First-principles data

formula, symmetry, system, functional, remark, result
AgBiFe2O8, "P1, no. 1", "(-112) face, outermost layer Bi, subsurface O, from the bulk band edges", HSE06, -, electron affinity 4.6 eV
Cu7Ge, "Fm-3m, no. 225", "(100) face, outermost layer 4 Cu, subsurface Cu3Ge", r2SCAN, -, vacuum work function 4.5 eV
potassium hexabromoselenate(IV) (K2SeBr6), "P4/mnc, no. 128", "interstitial Br, atomic chemical potentials pinned by the products of host decomposition", r²SCAN+rVV10 with HSE06 band edges, -, formation energy in the +1 charge state with the Fermi level at the valence band maximum 0.28 eV; formation energy in the 0 charge state with the Fermi level at the valence band maximum 1.85 eV; formation energy in the -1 charge state with the Fermi level at the valence band maximum 3.85 eV
As22Ba13Si6Sn8, "I-42m, no. 121", "C substituting for As, 8g site at (0.19, 0, 0.5)", HSE06, further charges may be stable, acceptor level (0/-) above Ev 0.14 eV; acceptor level (0/-) below Ec 1.04 eV
AgAlSe4Zn2, "I-42m, no. 121", "neutral Zn vacancy, Zn-rich limit", r2SCAN, -, defect formation enthalpy ΔHf 3.3 eV
C12H8Ag2FeN8, "C2/c, no. 15", "(010) face, outermost layer half a plane of H, subsurface 2 C, 2 N, half a plane of H and 2 C", r²SCAN+rVV10, -, γ_surf 0.2 J m⁻²
La0.2Bi1.8Sn2O7, "Fd-3m, no. 227", randomly substituted solid solution, HSE06, "The cell didn't keep the structure that is given, since the atoms of one kind of site moved 0.35 Å together, so its values are those of a distorted form", calculated energy gap 4.0 eV
δ-TiU2, -, "(0001) face, outermost layer Ti, subsurface 2 U", r2SCAN, -, vacuum work function 3.4 eV
CdZn3Se4, P-4m2, Cd vacancy, r²SCAN+rVV10 with HSE06 band edges, -, double acceptor level (-/2-) above Ev 0.91 eV; double acceptor level (-/2-) below Ec 1.20 eV
silver gallium germanium sulfide (AgGaGeS4), "I-4, no. 82", Mg substituting for Ga, r²SCAN with HSE06 band edges, further charges may be stable, unpaired electron count at charge 0 1; unpaired electron count at charge -1 0.00
O3OsPb, "Fd-3m, no. 227", dilute limit of Al doping, r2SCAN, it replaces Os, E_sol at the solubility limit -0.13 eV; volume difference relative to the pure host -3.9 Å³ per solute atom
MgO3Zn2, "Imm2, no. 44", "(010) face, outermost layer ZnO, subsurface MgO, from the bulk band edges", HSE06, -, IP 7.2 eV